Calculated properties

Formula	Case	Method	Remark	Result
Rh(cyclo[CH2CHCHCHCHCH]) adsorbed on Rh(111)	-	rev-vdW-DF2	-	Bader net charge Q_ads -0.01 e; adsorption-induced work function change at a coverage of one adsorbate per 1.01 nm² -1.11 eV; ω_max of the adsorbate (harmonic) 3031 1/cm
star-C4 adsorbed on Mo(321)	star-C4: three bare carbon atoms around a fourth	rev-vdW-DF2	-	Bader net charge Q_ads -2.44 e; adsorption-induced work function change at a coverage of one adsorbate per 1.11 nm² 0.23 eV; ω_max of the adsorbate (harmonic) 1224 1/cm
SiH3(NiPr2) on an unpassivated Si(100) wafer surface, p(2×2) with buckled dimers	molecular adsorption, coverage 0.85 nm⁻²	r2SCAN+rVV10	at best metastable, as a reacted form is lower in r2SCAN+rVV10	sum of the net atomic Bader charges over the adsorbate -0.03 e; vacuum-level change caused by the adsorbate -1.10 eV
CH2CC(O)CHCCC adsorbed on Ir(211)	-	rev-vdW-DF2	-	Bader net charge Q_ads -0.91 e; adsorption-induced work function change at a coverage of one adsorbate per 1.09 nm² 0.25 eV; ω_max of the adsorbate (harmonic) 3099 1/cm